formula	symmetry	system	theory	result	measured
orthorhombic O3 Pd1 Sr1	Pnma, orthorhombic	-	r2SCAN+rVV10	hole mass in the heaviest direction 6.96 mₑ; holes' distance to the next band at their edge 0.06 eV; holes' least distance to the next band, among the states near their edge 0.00 eV; distance from the holes' edge to the other spin's 0.00 eV	-
monoclinic S4 Si1 Tl4	Cc, monoclinic	-	HSEsol	static dielectric constant 25.6	-
YOs2Ge2	I4/mmm	-	GGA-PBEsol	shear modulus 68 GPa; Young's modulus 179 GPa	-
wolframite-type ScNbO4	P2/c	(110) surface	r²SCAN	surface energy 1.24 J/m²	-
orthorhombic Be1 Ge1 N2(010)	Pmc2₁, orthorhombic	-	r2SCAN+rVV10	ionization potential 6.47 eV	-
PdPt2Se3	P42/mbc	-	HSE	net magnetic moment 0.00 μB per atom	-
Ba3SrSi8	P-3m1	-	r²SCAN	formation energy -0.42 eV per atom	-
tetragonal Al8 Ba1 Ca1(101)	P4/mmm, tetragonal	-	r²SCAN	work function 3.86 eV	-
C15 Laves phase BaPd₂(311)	Fd3̄m, cubic	-	r²SCAN	surface energy 0.91 J/m²	-
orthorhombic Ag1 K1 Se4 Tb2	Cmcm, orthorhombic	-	the Bethe-Salpeter equation (on r2SCAN's bands)	binding energy of the lowest singlet exciton by the Bethe-Salpeter equation 0.229 eV; height of the lowest singlet exciton above the lowest triplet 4.2 meV; separation of the lowest singlet from the first that isn't dark 23 meV	-
monoclinic C3 Mo4 N3 Ta2	Cm, monoclinic	-	r²SCAN	density 11.09 g/cm³; energy above competing phases 129 meV/atom; cohesive energy 6.82 eV/atom; states at Fermi level 0.19 per eV per atom	-
orthorhombic Gd1 Mo1 O6 Ti1	P2₁2₁2₁, orthorhombic	-	r2SCAN+U, with HSE06's ε∞	static dielectric constant 44.0	-
Hf3ZrN4	P63/mmc	-	Ziman's formula (on r2SCAN's electron-phonon coupling, with PBEsol's spin-orbit correction)	rise of the phonon-limited resistivity with temperature at 300 K in r2SCAN, with any correction for spin-orbit coupling 0.406 % per K	-
cubic Ge1 Ir1 Mo6(201)	Pm3̄, cubic	-	r²SCAN	surface energy 2.79 J/m²	-
monoclinic Lu1 O6 Rb1 Sb1 Y1	C2, monoclinic	-	r2SCAN0	formation energy -2.79 eV per atom	-
hexagonal As1 Cd1 In1 Mg1 Se2	P6₃mc, hexagonal	-	ensemble Monte Carlo (on r2SCAN's valleys corrected by HSE06)	fall of the electrons' velocity between the field of its maximum and twice that field 27 %; maximum drift velocity of electrons 2.13 10⁷ cm/s; field at which electrons reach 90% of their maximum velocity 14 kV/cm; electron mobility along the field by Monte Carlo 1800 cm²/(V s); field at the electrons' peak velocity 20 kV/cm; mean energy of electrons at 100 kV/cm 1.159 eV	-
triclinic F5 Mo1 N1 Tl3	P1, triclinic	-	r2SCAN+U	density 7.14 g/cm³; energy above competing phases 75 meV/atom	-
orthorhombic B3 Bi1 O6	C222₁, orthorhombic	-	HSE	theoretical least direct gap 5.35 eV; density 4.48 g/cm³; energy above competing phases 32 meV/atom	B3 Bi1 O6 (C2): density = 4.896 g/cm³
orthorhombic Ge1 Nb2 O6	Pbcn, orthorhombic	-	HSE	theoretical least direct gap 3.26 eV; theoretical band gap with spin-orbit coupling 3.21 eV; density 5.21 g/cm³; energy above competing phases 106 meV/atom	-
hexagonal As3 In2 Ir1 Sr2(202̄1)	P6̄m2, hexagonal	-	r²SCAN	surface energy 0.81 J/m²	-
VSi2	Fddd	-	GGA-PBEsol	net magnetic moment 0.00 μB per atom	-
rhombohedral O3 W1	R3c, rhombohedral	-	DD-r2SCANH with spin-orbit coupling	theoretical band gap 3.89 eV	O3 W1 (phase not stated): band gap = 2.7 eV (indirect, approximate)
RbAlGeSiO6	I41/a	-	r²SCAN	theoretical least direct gap 4.79 eV	-
TiIr2Be	Fm-3m	-	Meep, on r2SCAN	wire-grid extinction ratio at 365 nm 53.1 dB; wire-grid transmittance at 365 nm 55 %	-